First-principles data

Mo2VSe2Te4 (space group P3m1) by r2SCAN+rVV10 → magnetic moment per atom 0.12 μ_B/atom
Sn4P5N3 (space group R3) by SCAN → electronic DOS in a window of about ±0.4 eV centered on the Fermi energy 0.200 states/eV per atom
Mg2ScZn (space group I4/mmm, tetragonal) by PET-OMat-S (machine-learned potential) → volume per atom 20.6 Å^3/atom
KBaBi (space group P-62m, hexagonal) by GGA-PBEsol → volume per atom 41.4 Å^3/atom
K9NTe3 (space group Pm-3m, cubic) by PET-MAD-S 1.6 (machine-learned potential) → formation energy -0.76 eV/atom
W2MoCo3 (space group Pmm2, orthorhombic), -1.2% isotropic strain within the (010) plane by HSE06 hybrid DFT → calculated energy band gap 0.00 eV
MnAg3 (space group P4/mmm, tetragonal) by PET-OMat-S (machine-learned potential) → volume per atom 17.4 Å^3/atom
Cs2InCl5 (space group P4/mmm, tetragonal) by GGA-PBEsol → lowest zone-centre optic mode frequency (negative when imaginary) 36.89 cm-1
TiNi5 (space group Cmmm, orthorhombic) by MEAM (force field) (remark: without LO-TO splitting) → top zone-centre optical mode 342 cm-1
Hf3W (space group Immm) by r2SCAN meta-GGA → calculated density 14.59 g cm⁻³, nearest-neighbor distance averaged over all atoms 2.810 Å, lattice parameter a 3.414 Å, b-axis lattice constant 4.839 Å, c lattice constant 9.909 Å, average nearest-neighbor distance at the 14-coordinate Hf site 3.201 Å
Cd2Zn5Se7 (space group R3m, rhombohedral) by r2SCAN meta-GGA → formation energy -0.80 eV/atom
SrCuTeO6 (space group P-31c, trigonal), +2.4% isotropic strain within the (0001) plane by PET-OMat-S (machine-learned potential) → volume per atom 14.4 Å^3/atom
CoSCl (space group C2/m, monoclinic) by rev-vdW-DF2 → volume per atom 17.5 Å^3/atom
tetragonal scheelite bismuth vanadate (space group I41/a, tetragonal), -2% strain applied along the [001] axis by HSE06 hybrid DFT → calculated minimum direct band gap 3.449 eV, hole effective mass mh* harmonically averaged over directions 1.049 mₑ, energy relative to the unstrained structure 2.093 meV atom⁻¹, σ_uniaxial (tensile > 0) -2.648 GPa
HfNbCS (space group P-6m2, hexagonal) by r2SCAN meta-GGA → electronic DOS in a window of about ±0.4 eV centered on the Fermi energy 0.323 states/eV per atom
PbMg2Zn2SeTe4 (space group Cm) by GGA-PBEsol → CBM effective mass 0.22 mₑ